{"formula": "Ag3Zn3Sn2", "sg": "Pmm2", "case": "Cd-on-Sn substitution (Cd_Sn) (site 2 of 2), 1 out of 8", "xc": "GGA-PBE", "energy of substitution [eV]": -0.26}
{"formula": "calcite-type gallium borate", "case": "Ge-on-B substitution (Ge_B), 1 out of 8", "xc": "GGA-PBE", "remark": "doubtful: it includes the strain energy of another functional's geometry", "energy of substitution [eV]": 5.39}
{"formula": "ordered Ga0.5Al0.5P0.5Sb0.5", "sg": "R3m", "case": "Ge-on-P substitution (Ge_P), 1 out of 7", "xc": "GGA-PBEsol", "energy of substitution [eV]": 0.97}
{"formula": "shandite-type Rh3Pb2Se2", "case": "Te-on-Se substitution (Te_Se), 1 out of 8", "xc": "GGA-PBEsol", "energy of substitution [eV]": 0.51}
{"formula": "ditantalum nitride", "sg": "P-3m1", "case": "O-on-N substitution (O_N), 1 out of 9", "xc": "MACE-MPA-0 (machine-learned potential)", "energy of substitution [eV]": -0.76}
{"formula": "Zr3Nb2Ga3", "sg": "P63/mcm", "case": "Sn-on-Ga substitution (Sn_Ga), 1 out of 12", "xc": "r²SCAN+rVV10", "remark": "doubtful: it includes the strain energy of another functional's geometry", "energy of substitution [eV]": 0.02}
{"formula": "CrMoCN", "sg": "P-6m2", "case": "Si-on-C substitution (Si_C), 1 out of 8", "xc": "GGA-PBEsol", "energy of substitution [eV]": 2.25}
{"formula": "molybdenum mononitride", "sg": "P63/mmc", "case": "Bi-on-Mo substitution (Bi_Mo) (site 1 of 2), 1 out of 16", "xc": "LAK", "remark": "doubtful: it includes the strain energy of another functional's geometry", "energy of substitution [eV]": 6.47}
{"formula": "GaVC2", "sg": "P1", "case": "Hg substituting for Ga (site 5 of 5), 1 in 10", "xc": "DFT-LDA", "remark": "doubtful: it includes the strain energy of another functional's geometry", "energy of substitution [eV]": 2.84}
{"formula": "Cu2SnBi", "sg": "P-6m2", "case": "In-on-Sn substitution (In_Sn), 1 out of 8", "xc": "AM05", "remark": "doubtful: it includes the strain energy of another functional's geometry", "energy of substitution [eV]": 0.13}
{"formula": "LuScSi2O7", "sg": "C2", "case": "P substituting for O (site 3 of 4), 1 in 21", "xc": "r²SCAN+rVV10", "remark": "doubtful: it includes the strain energy of another functional's geometry", "energy of substitution [eV]": 7.56}
{"formula": "Ge2Si5", "sg": "Imm2", "case": "As-on-Ge substitution (As_Ge) (site 4 of 4), 1 out of 8", "xc": "r²SCAN", "energy of substitution [eV]": 0.51}
{"formula": "WMoCuAl5", "sg": "P4/mmm", "case": "Hf-on-Mo substitution (Hf_Mo), 1 out of 4", "xc": "GGA-PBE", "energy of substitution [eV]": 0.32}
{"formula": "sulvanite Cu3NbS4", "sg": "P-43m", "case": "Ir substituting for Nb, 1 in 4", "xc": "r²SCAN+SOC", "energy of substitution [eV]": 4.87}
{"formula": "CaF2-type nickel disilicide", "case": "Co-on-Ni substitution (Co_Ni), 1 out of 8", "xc": "DFT-LDA", "energy of substitution [eV]": -0.74}
{"formula": "Ti6TaVC4", "sg": "Cm", "case": "Hf-on-Ti substitution (Hf_Ti) (site 4 of 4), 1 out of 12", "xc": "r²SCAN", "energy of substitution [eV]": 0.23}
{"formula": "ThPt2", "sg": "Fd-3m", "case": "Sr-on-Th substitution (Sr_Th), 1 out of 8", "xc": "r²SCAN+SOC", "remark": "doubtful: it includes the strain energy of another functional's geometry", "energy of substitution [eV]": 0.22}
{"formula": "Ta2Hf2CN3", "sg": "P-6m2", "case": "W-on-Hf substitution (W_Hf), 1 out of 8", "xc": "DFT-LDA", "remark": "doubtful: it includes the strain energy of another functional's geometry", "energy of substitution [eV]": 3.49}
{"formula": "YAlO3", "sg": "Imma", "case": "Ti substituting for Y, 1 in 8", "xc": "AM05", "remark": "doubtful: it includes the strain energy of another functional's geometry", "energy of substitution [eV]": 3.55}
{"formula": "ordered Si2.5Ge0.5N4", "sg": "Cc", "case": "O-on-N substitution (O_N) (site 8 of 8), 1 out of 16", "xc": "AM05", "remark": "doubtful: it includes the strain energy of another functional's geometry", "energy of substitution [eV]": 1.23}
{"formula": "Si3CGe2", "sg": "Cm", "case": "B substituting for C (site 1 of 2), 1 in 6", "xc": "rev-vdW-DF2", "remark": "doubtful: it includes the strain energy of another functional's geometry", "energy of substitution [eV]": -0.71}
{"formula": "ordered Hf0.5Zr0.5SiO4", "sg": "I-4", "case": "Ga-on-Si substitution (Ga_Si) (site 1 of 2), 1 out of 4", "xc": "GGA-PBE", "energy of substitution [eV]": 4.61}
{"formula": "ordered Mg0.5Zn0.5O", "sg": "Pmc21", "case": "Ag-on-Mg substitution (Ag_Mg), 1 out of 8", "xc": "vdW-DF-C09", "remark": "doubtful: it includes the strain energy of another functional's geometry", "energy of substitution [eV]": 6.55}
{"formula": "TlGaSSe", "sg": "P3m1", "case": "Sb substituting for Se (next to 3 Ga), 1 in 8", "xc": "MACE-MPA-0+D3(BJ) (machine-learned potential)", "energy of substitution [eV]": 1.44}
{"formula": "CuAu-ordered InGaP2", "sg": "P-4m2", "case": "Si substituting for P, 1 in 16", "xc": "GGA-PBEsol", "energy of substitution [eV]": 1.62}
{"formula": "ordered Hf0.25Zr0.25Ti0.5Se2", "sg": "Pmm2", "case": "In-on-Ti substitution (In_Ti) (site 1 of 2), 1 out of 4", "xc": "r²SCAN", "remark": "doubtful: it includes the strain energy of another functional's geometry", "energy of substitution [eV]": 2.58}
{"formula": "diamond-cubic Ge", "sg": "Fd-3m", "case": "In substituting for Ge, 1 in 32", "xc": "GGA-PBEsol", "energy of substitution [eV]": 0.63}
{"formula": "SnGeSe4", "sg": "P-3m1", "case": "Ga substituting for Sn, 1 in 4", "xc": "SevenNet-0 (machine-learned potential)", "remark": "doubtful: it includes the strain energy of another functional's geometry", "energy of substitution [eV]": 0.30}
{"formula": "ordered Sc0.5Al0.5N", "sg": "C2/m", "case": "Pb-on-Al substitution (Pb_Al) (site 2 of 2), 1 out of 6", "xc": "GGA-PBEsol", "remark": "doubtful: it includes the strain energy of another functional's geometry", "energy of substitution [eV]": 6.28}
{"formula": "CeZrNi4", "sg": "F-43m", "case": "vanadium-on-Zr substitution, 1 out of 4", "xc": "GGA-PBEsol", "energy of substitution [eV]": 0.85}
{"formula": "LaCuGa3", "sg": "I4mm", "case": "Ag-on-Cu substitution (Ag_Cu), 1 out of 5", "xc": "GGA-PBEsol", "energy of substitution [eV]": 0.28}
{"formula": "ordered NbW0.5Mo0.5Se4", "sg": "Pmm2", "case": "Br-on-Se substitution (Br_Se) (site 2 of 4), 1 out of 16", "xc": "MS2", "remark": "doubtful: it includes the strain energy of another functional's geometry", "energy of substitution [eV]": -0.56}